[RPBE] LaNi2ZnAl4(103) surface (space group Immm), slab: large: oxygen adsorption energy calculated with the RPBE functional = -1.265 eV
[DFT (r2SCAN)] Cd8Zn8OSe7S8 (space group P1): magnetic moment = 0.00 Bohr magnetons per atom